We ran r2SCAN on the rhombohedral N₁₂Zr₁₁(0001) surface (space group R3̄m, No. 166) and found that its E_surf is 0.3 J/m^2. We ran r²SCAN+U on GeMoO5 (space group P4/n) and found that its net spin moment is 0.0 μB per atom. We ran r²SCAN+rVV10 on tetragonal As₂Ba₅NaO (space group I4/mcm, No. 140) and found that its theoretical density is 4.29 g/cm3, its E_hull (compound itself excluded from the hull) is 82 meV atom⁻¹, its cohesive energy of the solid is 3.69 eV/atom and its total DOS at the Fermi energy is 0.41 per eV per atom. When hexagonal Hf₃LaN₄ (space group P6₃/mmc, No. 194) is calculated with r2SCAN, the formation energy is -1.8 eV/atom. When CsLa3SnTe3 (space group P21/m) is calculated with r2SCAN, the K0 is 35 GPa. When the (112) surface of LiTa3Os4 (space group I4/mmm) is calculated with r2SCAN, the E_surf is 3.3 J/m^2. We ran r²SCAN+rVV10 on tetragonal BS₂Ta₇ (space group I4/mmm, No. 139) and found that its computed energy band gap is 0.0 eV. We ran r2SCAN on orthorhombic InO₅SbZn (space group Cmc2₁, No. 36) and found that its net spin moment is 0.0 μB per atom.